DFT results

RPBE on r²SCAN geometries gives La migration by the vacancy mechanism in RuSi in Pm-3m (on Si's site, paired with a vacancy of Si) (remark: not checked against measurements) an Eb(solute–vacancy), with Eb > 0 for attraction of 0.12 eV.
RPBE on r²SCAN geometries gives Sn migration by the vacancy mechanism in Ti3SiC2 in P63/mmc (on Si's site, paired with a vacancy of Si) (remark: not checked against measurements) an Eb(solute–vacancy), with Eb > 0 for attraction of 0.01 eV.
optB86b-vdW on r²SCAN geometries gives K migration by the vacancy mechanism in TaN in P-6m2 (on Ta's site, paired with a vacancy of Ta) (remark: not checked against measurements; a structure wasn't relaxed in its final electronic state) an Eb(solute–vacancy), with Eb > 0 for attraction of 1.02 eV.
PBEsol on r²SCAN geometries gives Si migration by the vacancy mechanism in MoP in P-6m2 (on P's site, paired with a vacancy of P) (remark: not checked against measurements) an Eb(solute–vacancy), with Eb > 0 for attraction of -0.02 eV.
RPBE on r²SCAN geometries predicts that Ni diffusion via vacancies in AlMo₃ in Pm3̄n (substitutional on the Mo site, paired with V_Mo) (remark: not checked against measurements) has an Eb(solute–vacancy), with Eb > 0 for attraction of 0.51 eV.
optB86b-vdW on r²SCAN geometries gives Pd migration by the vacancy mechanism in MoC in P-6m2 (on Mo's site, paired with a vacancy of Mo) (remark: not checked against measurements) an Eb(solute–vacancy), with Eb > 0 for attraction of 0.72 eV.
optB86b-vdW on r²SCAN geometries gives Au diffusion via vacancies in Mo₃Si in Pm3̄n (substitutional on the Mo site, paired with V_Mo) (remark: not checked against measurements) an Eb(solute–vacancy), with Eb > 0 for attraction of 1.72 eV.